DFT results

Q: What does DFT-r2SCAN give for CsCu2VSe4 (Pma2)?
A: The net magnetization is 0.00 μ_B/atom.